Calculated properties

the gas-phase reaction [Hf(iPr)4]2 → 2 Hf(iPr)4 was studied in r2SCAN-D4//PBE0-D3(BJ) (remark: not checked against measurements; the dimer is a loose pair), where its Δ_dissH(298 K) equals 24.3 kJ mol⁻¹.
Within PBE0-D3(BJ), the gas-phase reaction [Lu(OEt)3]2 → 2 Lu(OEt)3 (remark: not checked against measurements) is found to have a Δ_dissH(298 K) of 294.0 kJ mol⁻¹ and an entropy of reaction, ΔS_rxn (T = 298 K, P = 1 bar) of 272 J/(mol K).
Within r2SCAN-D4//PBE0-D3(BJ), the gas-phase reaction [AlMe2(NEt2)]2 → 2 AlMe2(NEt2) (remark: not checked against measurements) is found to have a Δ_dissH(298 K) of 229.4 kJ mol⁻¹.
Within CCSD(T)//PBE0-D3(BJ), the gas-phase reaction [Li(NEt2)]2 → 2 Li(NEt2) (remark: not checked against measurements) is found to have a Δ_dissH(298 K) of 215.8 kJ mol⁻¹.
the gas-phase reaction [In(NHtBu)3]2 → 2 In(NHtBu)3 was studied in ωB97M(2)//PBE0-D3(BJ) (remark: not checked against measurements), where its Δ_dissH(298 K) equals 209.3 kJ mol⁻¹.
Within PBE0-D3(BJ), the gas-phase reaction Ta3F15 → 3 TaF5 (remark: not checked against measurements) is found to have an enthalpy change of dissociation at 298 K of 181.3 kJ mol⁻¹ and a ΔS_reaction (T = 298 K, P = 1 bar) of 343 J/(mol K).
the gas-phase reaction [Mg(SiH3)2]2 → 2 Mg(SiH3)2 was studied in ωB97M(2)//PBE0-D3(BJ) (remark: not checked against measurements), where its Δ_dissH(298 K) equals 87.5 kJ mol⁻¹.
the gas-phase reaction [Sc(OtBu)3]2 → 2 Sc(OtBu)3 was studied in PBE0-D3(BJ) (remark: not checked against measurements), where its Δ_dissH(298 K) equals 297.0 kJ mol⁻¹ and its entropy of reaction, ΔS_rxn (T = 298 K, P = 1 bar) equals 283 J/(mol K).